| Formula | Theory | Remark | log10 of the forward rate constant in s⁻¹ at 200 °C | log10 of the forward rate constant in s⁻¹ at 300 °C | log10 of the forward rate constant in s⁻¹ at 400 °C | log10 of the reverse reaction rate per site in s⁻¹ at unit coverages and 300 °C | Reactive sticking coefficient at 300 °C (log10) |
|---|---|---|---|---|---|---|---|
| *CH2CHC(O)CHCHCCH → *CHCHC(O)CHCHCCH + *H over Mo(110) | harmonic transition-state theory on RPBE//rev-vdW-DF2 | - | 7.7 | 8.6 | 9.2 | 3.0 | 0.0 |
| *AlHCl2 → *AlCl2 + *H over Ru(0001) | harmonic transition-state theory on rev-vdW-DF2 | this method missed its lab check on barriers | 13.0 | 13.1 | 13.1 | 13.0 | 0.0 |